Computed values

1. Nb₂VO₃ [P4mm]: r²SCAN crystallographic density Dx 6.66 g/cm³, E_hull (compound itself excluded from the hull) 46 meV/atom, cohesive energy (E_coh) 6.53 eV per atom, total density of states (TDOS) at EF 0.44 per eV per atom
2. InRhTiO5 [P-1]: r²SCAN crystallographic density Dx 6.23 g/cm³, E_hull (compound itself excluded from the hull) 48 meV/atom, cohesive energy (E_coh) 5.40 eV per atom
3. YPd₃Bi₃ [P3m1]: r2SCAN+rVV10 crystallographic density Dx 10.48 g/cm³, E_hull (compound itself excluded from the hull) 65 meV/atom, cohesive energy (E_coh) 4.18 eV per atom, total density of states (TDOS) at EF 0.33 per eV per atom
4. Mn₂BeSi₃ [Amm2]: r²SCAN average volume per atom 10.5 Å3/atom
5. CrSnF₇ [P2₁]: r2SCAN+U+rVV10 theoretical bandgap 3.47 eV
6. Nb₁₂MoSn₃(212) slab [Pmmm]: r²SCAN work function φ 3.96 eV
7. MgGe₂Bi₂ [P1]: r2SCAN+rVV10 average volume per atom 27.9 Å3/atom
8. Ca3CuNi2N3 [Cccm]: GGA-PBEsol magnetic moment 0.00 μ_B/atom